GaN (P63mc), Fe on Ga's site at the threading mixed (a+c) dislocation, Burgers vector 1/3⟨11-23⟩, line along [0001], glide plane (1-100), lowest core structure found, one defect per 10.4 Å of line; dielectric-dependent r2SCAN hybrid on r2SCAN geometries (remark: the same calculation in r2SCAN missed its lab check in Si; may not be converged with the cell's size); defect–dislocation binding energy for q = 0, positive for attraction: 0.45 eV
uncovered (110) face of tungsten, C atom (in C8H13Pt; bonded to 3 H and Pt) of reacted Pt(MeCp)Me3 (split into C8H13Pt (on W) and CH3 (on W)), areal coverage of 0.88 per square nanometer; RPBE ΔSCF on r2SCAN+rVV10 geometries (remark: not checked against measurements; other products may be lower); ΔE_B(C 1s) relative to C bound to 3 H and Pt in Pt(MeCp)Me3 vapor, vacuum-referenced by adding the adsorbate-free surface's work function: -1.23 eV
NiSi (Pnma), free-standing 0.5 nm thick (010) film, 3 atomic layers; DFT-r2SCAN; relaxed interlayer distance between layers 1 and 2 from the top: 1.550 Å; relaxed interlayer distance between layers 2 and 3 from the top: 1.550 Å
low-density non-crystalline InGaZnO₄ (mass density 5.53 g/cm³), Zn atom (neighbours O at 2.00, 2.05, 2.12, 2.19 and 2.33 Å; H at 1.67 Å; nearest metal Ga at 2.82 Å; 1.67 Å from the defect) at interstitial H (charge -1; as H on metal; nearest metals Zn at 1.7 Å, Ga at 1.8 Å, Zn at 2.2 Å, Ga at 2.9 Å and Ga at 3.1 Å); HSE06 on r2SCAN geometries (remark: such values missed their lab check; a learned potential made the glass; usually not the lowest form at this charge; the sign means little, as η is near 1); ⁶⁷Zn quadrupolar coupling constant C_Q: 15.1 MHz; η (EFG): 0.91
gas-phase dissociation ZrCl(NMe2)2⁻ → Zr(NMe2)2⁻ + Cl; ωB97M-V//ωB97X-D3(BJ) (remark: not checked against measurements); fragmentation energy at 0 K: 5.50 eV
YF₃ (010) surface, reaction Y* + 3 F* + 3 Sn(acac)2(g) → Y vacancy + Y(acac)3(g) + 3 SnF(acac)(g) at a top Y atom (originally bonded to 8 F), surface unit cell of 1.66 nm²; r2SCAN+rVV10 (remark: this method missed its lab check on which materials etch); overall reaction energy per removed atom: 4.50 eV
gas-phase reaction AsCl₂Br⁻ → AsClBr + Cl⁻; ωB97M-V//ωB97X-D3(BJ) (remark: not checked against measurements); fragmentation energy at 0 K: 1.42 eV
gas-phase dissociative ionization e⁻ + BMeF → BMe + F⁺ + 2 e⁻; r2SCAN-D4//ωB97X-D3(BJ) (remark: not checked against measurements); thermochemical onset at 0 K: 23.88 eV